* interstitial H near the SiO₂/Si₀.₇₅Ge₀.₂₅(001) interface, with the Si₀.₇₅Ge₀.₂₅ strained to Si, depth of 0.9 Å in amorphous SiO₂ from interface 2, 1 O neighbor(s) in charge state +1, 1 Si neighbor(s) in charge state -1: hybrid DFT (HSE06) (remark: one site in one model; its rebonding leaves an atom further out short of a bond; this method missed its lab check; includes rebonding) vertical trap level above EV of Si₀.₇₅Ge₀.₂₅, charge state 0 → +1 -0.03 eV, structural relaxation energy after vertical charging, q = 0 to q = +1 0.63 eV, 1D configuration coordinate offset ΔQ, charge states +1/0 7.4 amu^½ Å
* Pt on Si's site near the interface of pseudomorphic Si0.75Ge0.25 on Si(001), 2.1 Å into the Si0.75Ge0.25 from interface 1, at a site bonded to 4 Si: hybrid DFT (HSE06) (remark: one site in one model; one charge is only metastable) vertical trap level above EV of Si₀.₇₅Ge₀.₂₅, charge state +1 → 0 0.11 eV, structural relaxation energy after vertical charging, q = +1 to q = 0 0.12 eV, 1D configuration coordinate offset ΔQ, charge states +1/0 1.7 amu^½ Å